Calculations on the reaction Ru(CH3)Cp(CO)2* + H* → RuCp(CO)2* + CH4* on Ru(0001) with RPBE//rev-vdW-DF2 (remark: this method puts whole depositions too far uphill) yield a reaction energy (each species adsorbed separately) of -1.29 eV. Calculations on the reaction MoO(PhEt)* → Mo(PhEt)* + O* on Mo(321) (PhEt: ethylbenzene) with rev-vdW-DF2 (remark: this method puts whole depositions too far uphill) yield a reaction energy (each species adsorbed separately) of 0.08 eV. Calculations on the reaction Si-O + H2O → Si-OH + H-O of one molecule with one Si-O bond in amorphous SiOₓ with x = 1.75 (modelled as Si40O70) (at one 1.63 Å bond picked for a low transition state, with the attacked Si bonded to 4 O, and the leaving O to 2 Si at an angle of 137° to the bond) with r2SCAN on r2SCAN+rVV10 geometries (remark: the same calculation in r2SCAN+rVV10 missed its lab check on reaction energies; the glass is a bond-switching model) yield a reaction energy (from the free gas and the empty glass, negative if favourable) of -0.22 eV. With rev-vdW-DF2//r2SCAN+rVV10, we obtain for the reaction [C4H12NSi]* + Ru(tmm)(CO)3 → [C4H12NSi]Ru(tmm)(CO)2* + CO (Ru(tmm)(CO)3 = tricarbonyl(trimethylenemethane)ruthenium) at a full inhibitor layer of bis(dimethylamino)dimethylsilane (bound by SiMe2(NMe2)2 + H* → SiC4H12N* + C2H7N; 1.8 per nm²), less one molecule per cell, on OH-terminated amorphous Al2O3 (7.2 OH nm⁻²) (1.11 nm² cell) (remark: not checked against measurements; one patch of a glass that a learned potential made; the slab has a lower form) a reaction energy (from the separated reactants to the adsorbed products) of 0.65 eV and a reaction energy (from the separated reactants to the separated products) of 0.81 eV.